CH2CH* → C2H2* + H* on Al-precovered Al/Rh-terminated RhAl(110) (15.8 Al/nm²), slab area 1.01 × 10⁻¹⁴ cm² per cell; r²SCAN+rVV10//rev-vdW-DF2 (remark: not checked against measurements; the surface itself rearranges); reaction energy (each species adsorbed separately): 0.29 eV
the gas-phase oxidative addition MoCp(CO)(NO) + HBr → MoHCpBr(CO)(NO); PBE0-D3(BJ)//ωB97X-D3(BJ) (ωB97X-V for some structures) (remark: the same calculation in ωB97M-V missed its lab check on transition metals' reaction enthalpies; the path may end in a higher isomer of the product); reaction enthalpy at 298 K: -181.6 kJ/mol
gas-phase ion-pair formation e⁻ + SiMe3(OiPr) → SiMe3⁺ + OiPr⁻ + e⁻; CCSD(T)//ωB97X-D3(BJ) (remark: not checked against measurements); thermochemical threshold energy at 0 K: 9.63 eV
non-crystalline In-Zn oxide of metal composition In:Zn = 1:5, O atom (bonded to 2 In and 1 Zn; 3.92 Å from the defect) at interstitial H (charge -1; as a hydroxyl; nearest metals Zn at 2.4 Å, Zn at 2.5 Å, Zn at 2.7 Å, Zn at 2.8 Å and Zn at 2.8 Å); HSE06 on r²SCAN geometries (remark: such values missed their lab check; a learned potential made the glass; it may ionize in a larger cell; metals trap two of the electrons, and in HSE06 such forms are almost never as stable as charge +1); quadrupole coupling C_Q of ¹⁷O: 5.53 MHz